First-principles data

Calculations on the reaction MoO2Br2 → MoO2Br* + Br* on W(110) (clean surface) (1.13 nm² supercell) with rev-vdW-DF2//r2SCAN+rVV10 (remark: not checked against measurements) yield a reaction energy (from the separated reactants to the adsorbed products) of -5.16 eV.
With r2SCAN+rVV10, we obtain for the reaction HfCl4 → HfCl3* + Cl* at a full inhibitor layer of FC6H4NH2 (bound by FC6H4NH2 + OH* → C6H5NF* + H2O; 3.3 per nm²) on amorphous HfO2 with 6.7 OH per 100 Å² of surface (1.19 nm² supercell) (remark: not checked against measurements; one patch of a glass that a learned potential made; the top may be a constrained point on the way into the layer; the top of the way in, as none of the reaction's own was located) a transition-state energy (relative to the separated reactants) of 0.13 eV and a shift of the transition-state energy by the inhibitor (inhibited less uninhibited surface, each at its best site) of 2.41 eV.
Calculations on the reaction MoF6 → MoF5* + F* on O-precovered Mo(110) (θ = 0.5 ML, threefold hollows, 2×1 structure) (1.12 nm² supercell) with RPBE//r2SCAN+rVV10 (remark: r2SCAN+rVV10 missed its lab check on barriers; from a constrained structure, not a true saddle; includes a rearrangement of the surface; its electronic state is in doubt) yield an activation barrier (from the adsorbed state) of 0.56 eV.
With r2SCAN+rVV10, we obtain for MoO2Cl2 adsorbed on a full inhibitor layer of octylphosphonic acid (bound by OctPO3H2 + OH* → PC8H18O3* + H2O; 4.1 per nm²), less one molecule per cell, on amorphous SiO2 with 4.1 OH per 100 Å² of surface (1.45 nm² supercell) (remark: one patch of a glass that a learned potential made; the reference layer relaxed to a lower form; the slab has a lower form) a shortest distance from the molecule's Mo to an inhibitor's H of 3.07 Å, a height of the precursor's Mo above the undisturbed layer's top heavy atom of 0.3 Å and a net Bader charge of the adsorbed molecule of -0.01 e.
Calculations on the reaction Ru(EtCp)2 → C14H17Ru* + H* (by C-H scission, on the surface's metal atoms; Ru(EtCp)2 = bis(ethylcyclopentadienyl)ruthenium) at a full inhibitor layer of (dimethylamino)dimethyl(octyl)silane (bound by SiMe2(nOct)(NMe2) → SiC12H28N* + ½ H2; 1.1 per nm²) on bare TiN(100) (1.78 nm² cell) with r2SCAN+rVV10 (remark: not checked against measurements) yield a transition-state energy (relative to the separated reactants) of 1.12 eV, a shift of the transition-state energy by the inhibitor (inhibited less uninhibited surface, each at its best site) of 0.80 eV and a reaction energy (from the separated reactants to the adsorbed products) of 0.86 eV.
Calculations on the reaction [C2H5S]* + Hf(NMe2)4 → NMe2* + [C2H5S]Hf(NMe2)3 (Hf(NMe2)4 = tetrakis(dimethylamido)hafnium) at a full inhibitor layer of diethyl disulfide (bound by Et2S2 → 2 C2H5S*; 2.5 per nm²) on Ru(0001) (clean surface) (cell footprint 1.57 nm², gas pressure set to 10 Pa) with transition-state theory on optB88-vdW//r2SCAN+rVV10 (remark: not checked against measurements; from a constrained structure, not a true saddle; with estimated vibrations) yield a log10 of the rate constant of the reaction from the adsorbed state in s⁻¹ (250 °C) of -8.1.
With transition-state theory on ωB97M-V//r2SCAN+rVV10, we obtain for the reaction Ru(dmpd)* + H2 → RuH* + Hdmpd on β-Si3N4(0001) with 6.0 OH and 6.0 NH per nm², carrying the product of O-H* + Ru(dmpd)2 → O-Ru(dmpd)* + Hdmpd (cell footprint 1.50 nm², gas pressure set to 10 Pa) (remark: not checked against measurements; a spin crossing wasn't calculated; the precursor's own reaction is doubtful; the product can fall back, so it assumes a further step that takes 1 s; the saddle may be that of another motion; the slab has a lower form) a log10 of the net rate per site in s⁻¹, ignoring competing reactions (150 °C) of -11.0, a log10 of the net rate per site in s⁻¹, ignoring competing reactions (250 °C) of -11.0, a log10 of the net rate per site in s⁻¹, ignoring competing reactions (350 °C) of -9.6 and a log10 of the net rate per site in s⁻¹, ignoring competing reactions (450 °C) of -7.0.
With transition-state theory on optB88-vdW//r2SCAN+rVV10, we obtain for the reaction [C2H5O]* + HfCl4 → Cl* + [C2H5O]HfCl3 at a full inhibitor layer of ethanol (bound by EtOH → C2H5O* + ½ H2; 5.4 per nm²) on Co(0001) (clean surface) (cell footprint 1.47 nm², gas pressure set to 10 Pa) (remark: not checked against measurements; with estimated vibrations) a log10 of the rate constant of desorption of the gaseous product in s⁻¹ (250 °C) of 12.8.